Computed values

Task: estimate the DFT (r2SCAN) result for filled skutterudite Fe4GdP12.
Answer: bulk modulus 164 GPa

Q: What does r²SCAN+rVV10 give for YLaBa3S6 (R-3c, No. 167)?
A: The bulk modulus is 50 GPa.

Q: What does DFT (r2SCAN) give for Zn6Au2Ir (C2/m, No. 12)?
A: The bulk modulus is 144 GPa.

Task: estimate the DFT (r2SCAN) result for FeMnTi6 (I4/mmm, No. 139).
Answer: bulk modulus 131 GPa